When a sheet of BiSbTe3 (space group R3m, no. 160) (layer count 3) is calculated with HSE06@PBE (remark: doubtful), the EA is 4.31 eV.
Experimentally, SnO (P4/nmm) has an electron affinity of 3.8 eV (printed film about 4 nm thick, UPS). We ran PBEsol on a sheet of alpha-SnO (space group P4/nmm) (2 layers) and found that its EA is 3.62 eV.
We ran PBEsol on the (100) surface of Sc3Al2N5 (space group C2/m) (13.3 Å film) and found that its EA is 4.60 eV.
When a cubic strontium difluoride(110) slab (space group Fm-3m, no. 225) (16.3 Å thin film) is calculated with HSE06@PBE, the EA is 0.79 eV.